DFT results

1. tetragonal PdPt4 [No. 87]: r2SCAN heat of formation -0.02 eV per atom
2. trigonal MgSc2S3 [No. 164]: r2SCAN mass density 3.28 g/cm3, decomposition energy ΔE_d (compound minus competing phases) 23 meV atom⁻¹, density of states at the Fermi energy 0.35 per eV per atom
3. tetragonal Pd4Cu [No. 139]: PBEsol shear modulus G 55 GPa, modulus of elasticity 151 GPa
4. MAX-phase Cr2AlC, (10-11) surface plane: r2SCAN surface energy γ 2.11 J m⁻²
5. rhombohedral SrBiFeTiO6 [No. 146]: r2SCAN theoretical VBM–CBM gap 1.96 eV
6. tetragonal BaSr2AlO4F [No. 140]: r2SCAN for the defects, against the other code's G0W0 band edges p-type pinning energy E_pin(p) − E_VBM(G₀W₀) 1.12 eV, n-type pinning energy below the G0W0 conduction band minimum 2.09 eV
7. cubic In3Se4 [No. 215]: r2SCAN+rVV10 shear modulus G 3 GPa, modulus of elasticity 9 GPa
8. cubic In7AlP8 [No. 216]: r2SCAN+rVV10 heat of formation -0.39 eV per atom
9. orthorhombic Li2SiSe3 [No. 36]: perturbation theory (r2SCAN) electronic relative permittivity ε_el provided to AMSET 4.7
10. orthorhombic Ti2B3 [No. 63], element: B: r2SCAN principal EFG component V_zz at B 0.33 10²¹ V/m², B quadrupolar asymmetry parameter η_Q 0.06, ¹¹B quadrupolar coupling constant 0.33 MHz, ¹¹B NQR frequency 0.16 MHz
11. diopside (CaMgSi2O6): HSE06 heat of formation -3.04 eV per atom; vs observed: formation enthalpy = -3206.2 kJ/mol (diopside, 298 K)
12. MoTeSe [P-3m1]: r2SCAN+D4 mass density 7.20 g/cm3, decomposition energy ΔE_d (compound minus competing phases) 29 meV atom⁻¹
13. BaV4O9 [P2/c]: Meep, on r2SCAN+U with the gap of HSE06 WGP extinction ratio at 365 nm 2.9 dB, pass-axis transmittance of the wire grid at 365 nm 87 %
14. rhombohedral Bi6MgO12 [No. 148]: r2SCAN bulk elastic modulus 103 GPa
15. chalcopyrite ZnSnAs2, temperature: 300: r2SCAN maximum directional lattice thermal conductivity at 300 K from the Boltzmann transport equation with r2SCAN 18.13 W/(m K), r2SCAN-BTE orientationally averaged lattice thermal conductivity at 300 K in the isotopically pure limit 17.86 W/(m K), 4ph scattering rate Γ_4ph normalised by the total rate for heat-carrying modes at 300 K (BTE with r2SCAN force constants) 10.3 %, phonon MFP at 50% of cumulative κ_L at 300 K from the Boltzmann transport equation with r2SCAN 240.6 nm, κ_L along a at 300 K (BTE, r2SCAN) 17.07 W/(m K), κ_L along b at 300 K (r2SCAN, phonon BTE) 17.07 W/(m K); vs observed: thermal conductivity = 7.4 W/(m K) (298 K)
16. tetragonal RbSrNb2O6 [No. 123]: r2SCAN+rVV10 minimum plasma energy over polarizations 3.78 eV, intermediate-to-maximum principal plasma frequency ratio 0.97, flat-surface solar absorptance 53 %, light transmittance τ_v of a layer of thickness 10 nm under daylight illumination 98 %, localised surface plasmon Q factor (−ε_1/ε_2) for 633 nm light 0.00, 633 nm reflectivity 0.00 %